[PBE] LaAu₃ [P6₃/mmc, No. 194]: heat of formation = -0.69 eV atom⁻¹
[r2SCAN] ScMnBe [Imma]: heat of formation = -0.13 eV atom⁻¹